Calculated properties

Task: estimate the PBE0-D3(BJ)//ωB97X-D3(BJ) result for the reaction MoH(CO)5(g) + e⁻ → Mo(CO)5⁺(g) + H(g) + 2e⁻ (remark: not checked against measurements).
Answer: thermochemical reaction threshold ΔE(0 K) 9.79 eV

Q: What does r2SCAN-D4/SMD//B3LYP-D4 give for the breaking of the Ge-Si bond in a cluster model of SiGe, Ge(SiH3)(OH)2-SiH3, on reaction with F⁻ in the aqueous phase (explicit solvation by 2 further H2O, 1 mol dm⁻³ etchant, direct mechanism involving no adduct, as an alternative to the lowest route found) (remark: this method missed its lab check; rough, as a constrained structure stands in for a saddle; ωB97M-V's barriers for Ge and SiGe are far above those from measured etch rates)?
A: The ΔG‡ at 25 °C (maximum rise in G from the reactants or any prior minimum) is 103.7 kJ mol⁻¹.

Task: estimate the B2GP-PLYP-D3(BJ)//ωB97X-D3(BJ) result for the gas-phase dissociation Mg(NEtMe)(OH) → Mg(NEtMe) + OH (remark: not checked against measurements).
Answer: bond cleavage energy at 0 K 4.67 eV

Task: estimate the CCSD(T)//ωB97X-D3(BJ) result for the gas-phase dissociative electron attachment e⁻ + nHexNH2 → CH3CH2CH2CH2CH2CH2NH + H⁻ (parent molecule: hexylamine) (remark: not checked against measurements).
Answer: thermochemical reaction threshold ΔE(0 K) 3.51 eV